Within HSE06, Sb substituting for Te (site 1 of 2) in a sheet of Te2As2S (1 in 12) (remark: doubtful: it includes the strain energy of another functional's geometry) is found to have a substitutional energy of 0.75 eV. Within PBEsol, a Zn atom occupying an Al lattice site in AlLa$_{5}$Pd$_{2}$ (Fmmm, #69) (1 in 4) is found to have a substitutional energy of 0.25 eV. A Hg atom occupying an In lattice site (site 1 of 2) in monoclinic indium orthovanadate (C2/m, #12) (1 in 4) was studied in HSE06 (remark: doubtful: it includes the strain energy of another functional's geometry), where its substitutional energy equals 5.66 eV. Bi substituting for Ca in rock-salt CaO (Fm-3m) (1 in 16) was studied in r2SCAN+D3(BJ)-ATM, where its substitutional energy equals 7.13 eV. A Tl atom occupying a Ge lattice site in As$_{2}$GeTe$_{4}$ (R$\bar{3}$m, #166) (1 in 4) was studied in HSE06 (remark: doubtful: it includes the strain energy of another functional's geometry), where its substitutional energy equals -0.02 eV. A Ca atom occupying a Sr lattice site in MgPdSrZn (R3m, #160) (1 in 13) was studied in MS0 (remark: doubtful: it includes the strain energy of another functional's geometry), where its substitutional energy equals 0.06 eV. Within r2SCAN+SOC, a Sc atom occupying a La lattice site in Bi$_{5}$La$_{3}$Ti (P6$_{3}$/mcm, #193) (1 in 12) (remark: doubtful: it includes the strain energy of another functional's geometry) is found to have a substitutional energy of 1.63 eV. Within HSE06, Zn substituting for Si (3-fold site) in Yb3Si5 (P31m) (1 in 15) (remark: doubtful: it includes the strain energy of another functional's geometry) is found to have a substitutional energy of 0.90 eV. Within PBEsol, a Cd atom occupying an Y lattice site in BaF$_{5}$Y (C2/c, #15) (1 in 4) is found to have a substitutional energy of 10.87 eV. A Pb atom occupying a Li lattice site (site 1 of 2) in GeLi$_{2}$Se$_{4}$Zn (Pc, #7) (1 in 8) was studied in r2SCAN+rVV10, where its substitutional energy equals 2.81 eV. An Al atom occupying a Si lattice site (site 5 of 5) in ordered Sn$_{1.5}$Si$_{2.5}$GeC$_{3}$ (P1, #1) (1 in 10) was studied in r2SCAN+SOC (remark: doubtful: it includes the strain energy of another functional's geometry), where its substitutional energy equals -1.35 eV. Within LDA, Cd substituting for Cu in Cu2GeS3 (Imm2) (1 in 10) (remark: doubtful: it includes the strain energy of another functional's geometry) is found to have a substitutional energy of 0.04 eV. Within HSE06, Ga substituting for Ge in YCu6Ge2 (P4/mmm) (1 in 8) is found to have a substitutional energy of 0.02 eV. A Te atom occupying a vanadium lattice site in zircon-type lutetium vanadate (1 in 8) was studied in r2SCAN+rVV10, where its substitutional energy equals 7.59 eV. Within MACE-MPA-0 (machine-learned potential), Cu substituting for Mn in MnFeCo2Ni4 (P-4m2) (1 in 4) is found to have a substitutional energy of 0.52 eV. Within LDA, a Pb atom occupying a Bi lattice site in BiO$_{4}$Pd$_{2}$ (P$\bar{1}$, #2) (1 in 4) (remark: doubtful: it includes the strain energy of another functional's geometry) is found to have a substitutional energy of 0.12 eV. Within SevenNet-l3i5 (machine-learned potential), Cd substituting for Au in Y2Au (Pnma) (1 in 8) is found to have a substitutional energy of 1.28 eV. Within PET-MAD-S 1.6 (machine-learned potential), a Li atom occupying a Ga lattice site in CaGaZn$_{3}$ (I4mm, #107) (1 in 5) is found to have a substitutional energy of 0.85 eV. Ti substituting for Y in A-type Y2O3 (P-3m1) (1 in 18) was studied in r2SCAN+D3(BJ) (remark: doubtful: the run may have ended in a false, metastable or unconverged electronic or spin state), where its substitutional energy equals 2.88 eV. A Cl atom occupying a Se lattice site (site 2 of 2) in ordered PbS$_{0.375}$Se$_{0.5}$Te$_{0.125}$ (P4/mmm, #123) (1 in 8) was studied in r2SCAN (remark: doubtful), where its substitutional energy equals -0.05 eV. Hf substituting for Nb in Ti3NbGe8 (C222) (1 in 4) was studied in BEEF-vdW (remark: doubtful: it includes the strain energy of another functional's geometry), where its substitutional energy equals -0.21 eV. Within PBEsol, Cr substituting for Ti (6-fold site) in Ti4Cu2O (Fd-3m) (1 in 16) is found to have a substitutional energy of 1.04 eV. Within PET-MAD-S 1.6 (machine-learned potential), an In atom occupying an Al lattice site in ordered Sc$_{0.5}$Ga$_{0.25}$Al$_{0.25}$N (P2/m, #10) (1 in 4) is found to have a substitutional energy of 3.35 eV. Within SevenNet-l3i5 (machine-learned potential), Fe substituting for Ni in CoPd2Ni (P-6m2) (1 in 9) is found to have a substitutional energy of -0.21 eV. Within SOGGA, Li substituting for Ag (site 2 of 5) in AgCu (P4mm) (1 in 20) is found to have a substitutional energy of -0.35 eV. Within rMS-RPBEl, a Ge atom occupying a Ga lattice site in GaS (gallium monosulfide) (R$\bar{3}$m, #166) (1 in 14) (remark: doubtful: it includes the strain energy of another functional's geometry) is found to have a substitutional energy of 2.01 eV. Within r2SCAN, a Si atom occupying a Ge lattice site (site 2 of 3) in Ge$_{4}$LaRh$_{2}$Y (C2/m, #12) (1 in 16) is found to have a substitutional energy of 0.04 eV. A Sn atom occupying a Ge lattice site (site 1 of 2) in Ge$_{2}$IrPd$_{3}$Si$_{2}$ (Pm, #6) (1 in 8) was studied in PBEsol, where its substitutional energy equals 0.35 eV. A Nb atom occupying a Ti lattice site in C$_{4}$Si$_{3}$Ti (Amm2, #38) (1 in 6) was studied in SevenNet-0 (machine-learned potential), where its substitutional energy equals 0.85 eV. Within HSE06, V substituting for Mo in CaMo2O4 (Imma) (1 in 8) is found to have a substitutional energy of -2.65 eV. Within PBEsol, a Ta atom occupying a W lattice site in GaRh$_{9}$W$_{2}$ (P4/mmm, #123) (1 in 8) is found to have a substitutional energy of -1.19 eV. Within SCAN, a Cl atom occupying an I lattice site (next to 2 Mg and 1 Sr) in a sheet of I$_{6}$Mg$_{2}$Sr (1 in 18) (remark: doubtful: it includes the strain energy of another functional's geometry) is found to have a substitutional energy of -0.99 eV.